Formula, Case, Theory, Remark, log10 of the ratio of the uptake rate on Cu(111) to that on SiO2 at 150 °C, log10 of the ratio of the uptake rate on Cu(111) to that on SiO2 at 250 °C, log10 of the ratio of the uptake rate on Cu(111) to that on SiO2 at 350 °C
bare Cu(111) versus amorphous SiO2 with 4.1 OH per nm², "initial uptake of (cyclopentadienyl)tris(dimethylamido)hafnium after the inhibitor 1,3-dimethylimidazol-2-ylidene (100 Pa; a layer with a one-molecule gap in each cell wherever it stays, which leaves SiO2 with none), precursor at 10 Pa", transition-state theory on r²SCAN+rVV10 (no better than guessing on published processes), "this method missed its lab check on sticking probabilities; first steps on ideal surfaces, not a film's selectivity; one patch of a glass that a learned potential made; the slab has a lower form; this approach missed its lab check on selectivity; uptake on Cu(111) is rough; uptake on SiO2 may be too high", -13.7, -12.3, -11.3